| crystal | symmetry | case | method | remark | substitution energy E_sub [eV] |
|---|---|---|---|---|---|
| AlGa2InAs4 | P-42m, tetragonal | magnesium-on-indium substitution (Mg_In), 1 of 4 replaced | r2SCAN | doubtful | 0.19 |
| Ga4IrRu2Sr | R-3m, rhombohedral | platinum-on-iridium substitution (Pt_Ir), 1 of 4 replaced | r2SCAN | - | -0.41 |
| chalcopyrite MgSiP2 | I-42d | Ir substituting for Si, 1 in 10 | PET-OMat-S (machine-learned potential) | - | 1.58 |
| In5GaP5As | P3m1 | Sb substituting for P (site 4 of 5), 1 in 20 | r2SCAN | - | 0.76 |
| Ta3B2 | P4/mbm, tetragonal | tungsten-on-tantalum substitution (W_Ta) (12-fold site), 1 of 18 replaced | r2SCAN | - | -0.03 |
| Y2Ru2BSi2 | C2/m | Ga substituting for B, 1 in 4 | r2SCAN | - | 1.70 |
| tetragonal zircon VBiO4 | I41/amd, tetragonal | calcium-on-bismuth substitution (Ca_Bi), 1 of 6 replaced | r2SCAN | - | -2.86 |
| Zn3Zr | P63/mmc, hexagonal | niobium-on-zirconium substitution (Nb_Zr), 1 of 6 replaced | r2SCAN+SOC | - | 0.94 |
| FeNi6Ge | P4/mmm | Co substituting for Fe, 1 in 4 | PET-OMat-S (machine-learned potential) | - | 0.52 |
| PdSc6Si2 | P31m, trigonal | germanium-on-silicon substitution (Ge_Si), 1 of 6 replaced | PET-OMat-S (machine-learned potential) | doubtful: the cells may differ in a second way, such as a distortion that only some of them made, so their differences needn't come from the stated change | -0.20 |
| L10 MnPd | P4/mmm | Mg substituting for Mn, 1 in 16 | PBEsol | - | -0.80 |
| Ba3CaRu2O9 | P63/mmc | F substituting for O (next to 1 Ru), 1 in 18 | WC | not the ground state; doubtful: it includes the strain energy of another functional's geometry | -1.43 |
| AgTi2 | I4/mmm, tetragonal | cadmium-on-titanium substitution (Cd_Ti), 1 of 18 replaced | PBEsol | - | 0.44 |
| L12 PdCu3 | Pm-3m | As substituting for Cu, 1 in 24 | MACE-MPA-0 (machine-learned potential) | - | -0.03 |
| half-Heusler BiPdDy | - | lead-on-bismuth substitution (Pb_Bi), 1 of 8 replaced | HSE06 | doubtful: it includes the strain energy of another functional's geometry | -11.73 |
| ZrTiVN3 | P3m1 | S substituting for N (next to 3 Ti and 3 V), 1 in 12 | LDA | doubtful: it includes the strain energy of another functional's geometry | 1.95 |